First-principles data

compound, space group, system, method, remark, result, experiment
Ti2CuAl4, R3m, "(11-20) surface, 7.0 Å film", vdW-DF3-opt1, doubtful: it includes the strain energy of another functional's geometry, surface energy σ 1.46 J m⁻², -
Zn₂Ge₃O₈, -, "slab model of the (100) surface, ~10 Å thick, indexed on the ordered crystal's axes", HSE06, -, "calculated direct gap Eg,dir 4.548 eV", -
antifluorite Mg2Ge, Fm-3m, "(110) surface, 9.0 Å film", PBEsol, -, surface energy σ 0.83 J m⁻², -
In₄Al₃P₃As₄, "Cm, No. 8", "Hg_{Al} defect (site 2 of 3), substituted fraction x = 1/9", SevenNet-0 (machine-learned potential), -, ΔE_sub 1.31 eV, -
Pt₂ZnGa₂, "P-3m1, No. 164", -, r²SCAN, -, density of states within about 0.4 eV of the Fermi energy 0.282 states/eV per atom, -
BaSrCa2Sb2O, I4mm, -, LDA, doubtful: it includes the strain energy of another functional's geometry, formation energy per atom -1.81 eV per atom, -
USiS, P4/nmm, "neutral Si vacancy, 24-atom cell", PBEsol, -, average displacement of first-nearest-neighbor atoms away from the defect site 0.092 Å; max. displacement of host atoms 0.092 Å, -
BaGe₂, "Pnma, No. 62", "Tl_{Ge} defect (site 1 of 3), substituted fraction x = 1/32", rev-vdW-DF2, -, calculated widest DOS gap near the Fermi level EF 0.278 eV; calculated E_gap (HOMO-LUMO) 0.000 eV, "undoped BaGe2 (orthorhombic, Pnma): band gap = 1.0 eV"
MoPt₄, "I4/mmm, No. 139", "(1 1 0) face, 5.8 Å thick film", r²SCAN, -, surface energy σ 2.41 J m⁻², -
CuRhSiS₄, "Imma, No. 74", "V_{Rh}× defect, relative to the pure elements, supercell of 56 atoms", LDA, doubtful: it includes the strain energy of another functional's geometry, energy of formation 4.02 eV, -
ordered PtS₁.₅Te₀.₂₅Se₀.₂₅, "Cm, No. 8", -, r²SCAN+D3(BJ), -, formation energy per atom -0.47 eV per atom, -
Fe₆Co₄PdNi, "P4mm, No. 99", -, r²SCAN, -, density of states within about 0.4 eV of the Fermi energy 0.609 states/eV per atom; spin polarization P close to the Fermi level -58.76 %; maximum local spin moment 3.096 μB, -
sulphotsumoite (Bi₃Te₂S), -, "Br_{Te} defect (6-fold site), substituted fraction x = 1/12", r²SCAN+D3(BJ), -, calculated E_gap (HOMO-LUMO) 0.000 eV, -
TiS, P63/mmc, -, r²SCAN+D3(BJ), -, density of states within about 0.4 eV of the Fermi energy 0.583 states/eV per atom, -
Ca₃Y, "P4/nmm, No. 129", "(0 0 1) face, 21.5 Å thick film", WC, -, work function Φ 1.57 eV, -
MgHg₂S₃, "Cmc2₁, No. 36", "(1 0 0) face, 12.3 Å thick film", N12, -, "calculated direct gap Eg,dir 1.619 eV", -
Ti₄AuIn₃, "P4/mmm, No. 123", "(1 1 0) face, 4.2 Å thick film", HSE06, -, calculated bandgap 0.00 eV, -
ordered Mn₂CoSi₀.₂₅Ge₀.₇₅, "P-43m, No. 215", -, PET-OMat-S (machine-learned potential), -, "speed of sound (shear waves, polycrystal) 3.414 km s⁻¹; Debye temperature derived from elastic moduli 501.0 K", -
Ba₃BiAsS₈, "P3m1, No. 156", -, r²SCAN, -, orientationally averaged effective hole mass (harmonic average) 0.887 mₑ, -
TaPt, Pmma, -, PBEsol, -, average volume per atom 15.9 Å3/atom, -
Hf₂CoAl₈, "P4/mmm, No. 123", "Ti_{Hf} defect, substituted fraction x = 1/8", r²SCAN, -, ΔE_sub 0.11 eV, -
In₂Al, "C2/c, No. 15", "(0 0 1) face, 11.1 Å thick film", r²SCAN+D3(BJ)-ATM+SOC, -, calculated bandgap 0.00 eV, -
VTaC2, C2/m, -, r²SCAN, -, average volume per atom 10.1 Å3/atom, -
Sr₂Au₂Sn, "C2/m, No. 12", -, PBEsol, -, density of states within about 0.4 eV of the Fermi energy 0.357 states/eV per atom, -
Pt₈In₂P, "Cmmm, No. 65", "Ge_{In} defect, substituted fraction x = 1/6", r²SCAN+D3(BJ)-ATM, -, ΔE_sub 0.96 eV, -
Co₂ZnSi, "P4/mmm, No. 123", "(1 1 0) face, 15.2 Å thick film", r²SCAN+rVV10, -, density of states within about 0.2 eV of the Fermi energy 0.601 states/eV per atom, -
RuO3, P6322, "(11-20) surface, 9.4 Å film", r²SCAN, -, mean nearest-neighbour distance 1.807 Å; extent of the slab's atomic coordinates along the surface normal 9.785 Å; shortest interatomic distance d_min 1.667 Å, -
V₂Cr₃, "I4/mmm, No. 139", "v_{Cr}× defect (14-fold site), 25-atom supercell, V-rich conditions", SCAN, doubtful: it includes the strain energy of another functional's geometry, energy of formation 3.38 eV, -
Rb₂TiCl₄Br₂, "I4/mmm, No. 139", "(1 0 0) face, 3.6 Å thick film", PBEsol, -, electron affinity 4.60 eV, -
SrHI, -, "S_{I} defect in a sheet, substituted fraction x = 1/8", HSE06, -, lattice parameter a 4.232 Å; distance between the outermost atomic planes 5.905 Å; mean distance between the dopant and its 8 nearest neighbours 3.064 Å; ΔA_atom/A_atom -1.279 %, -
Ta2Ru5Al3, P-1, -, PBEsol, -, density of states within about 0.4 eV of the Fermi energy 0.397 states/eV per atom, -
Sc₆BiO₁₂, "R-3, No. 148", "V_{Sc}× defect, relative to the pure elements, supercell of 38 atoms", r²SCAN, -, energy of formation 12.83 eV, -